First-principles data

HSE gives tetragonal CuPO2 (No. 122) (remark: doubtful: it relaxed to a cell whose proportions differ from the given one's by over 8%) a calculated band-gap energy of 0.00 eV.
HSE gives tetragonal LaRhP (No. 109) (-0.8% strain applied along the [110] axis) a calculated band-gap energy of 0.00 eV. Experimentally, unstrained LaRhP (I41md) has a band gap of 0 eV (a metal, no gap).
PBE0 gives trigonal CaAl2C2 (No. 164) (biaxial ε∥ = -3.6%, (0001) plane) a calculated band-gap energy of 2.25 eV.
DFT-LDA gives LaFBr2 (P63/mmc) (on the lattice of LaFI2) a calculated band-gap energy of 3.64 eV.